formula; symmetry; case; method; result; experiment
triclinic ordered Hf₀.₇₅Zr₀.₂₅O₂; P1; -; r²SCAN; "shear modulus G 100 GPa; Young's modulus of elasticity 258 GPa"; -
rhombohedral V₄Mn₂CoSi; R3̄m; (011̄5) facet; r²SCAN; electron work function 4.1 eV; -
Cd2TiO4; Fd-3m; -; r²SCAN; formation enthalpy -2.1 eV/atom; -
trigonal Si (elemental silicon); P3̄m1; -; HSE06; theoretical bandgap 0.9 eV; Si (diamond structure, Fd-3m): band gap = 1.12 eV
NaPd3AsP5; C2/c; -; GGA-PBEsol; mean atomic volume 17 Å^3/atom; -
WCo6Al; Fm-3m; -; r²SCAN; formation enthalpy 0.1 eV/atom; -
Nd2O2(CN2); P-3m1; -; r2SCAN+D4; "mass per unit volume 5.47 g/cm³; energy above the lowest-energy combination of other phases -66 meV atom⁻¹"; -
Cs2SnTeSe2; C2/m; -; r2SCAN+rVV10; net spin moment 0.0 μB/atom; -
orthorhombic BaYScTe₄; Pnma; -; r²SCAN; bulk modulus 44 GPa; -
Zr3Al3C5; P63/mmc; (0001) surface; r²SCAN; adsorption energy of intact NH₃ (r²SCAN) -1.25 eV; -
hexagonal NaLiSiB₃; P6₃mc; -; HSE06; theoretical bandgap 1.9 eV; -
orthorhombic Cr₂GeC (chromium germanium carbide); Cmcm; -; r²SCAN; "site magnetic moment (max.) 2.67 Bohr magnetons; saturation magnetization 0.00 T; absolute DOS spin polarization at E_F 0.00 %; energy by which FM order is favored over the best competing order -77 meV per magnetic atom"; -
Cs12Ag6Bi5AuCl36; C2/m; -; HSEsol; mean atomic volume 30 Å^3/atom; -
NaPt2Al; P4/mmm; -; r2SCAN+rVV10; formation enthalpy -0.7 eV/atom; -
NaLiTlMgSbSe4; R3m; -; DD-r2SCANH with spin-orbit coupling; theoretical bandgap 1.1 eV; -
rhombohedral CeYN₂; R3̄m; -; r²SCAN; mean atomic volume 15 Å^3/atom; -